Task: estimate the HSE06 on r2SCAN geometries result for the 24 In atoms in low-density amorphous InGaZnO₄ (5.24 g/cm³) (quenched structure 3, no defects) (remark: such values missed their lab check, which had only other elements; a learned potential made the glass).
Answer: mean size of the quadrupole coupling C_Q of ¹¹⁵In (over all) 238 MHz, mean size of the quadrupole coupling C_Q of ¹¹⁵In (over the 15 bonded to 5 O) 257 MHz and mean size of the quadrupole coupling C_Q of ¹¹⁵In (over the 7 bonded to 6 O) 187 MHz